Simulation summary

## Ba3SnTi2O9 in P-3m1
vdW-DF3-opt2 results
electron effective mass: 1.39 m₀

## SiBiS$_{3}$ in P$\bar{3}$1m, #162
TASK results
electron effective mass: 0.55 m₀

## Be$_{2}$CdZn$_{2}$Te$_{5}$ in I$\bar{4}$m2, #119
r²SCAN+D4 results
electron effective mass: 0.23 m₀

## RbYSeTe in R3m, #160
LDA results
electron effective mass: 0.51 m₀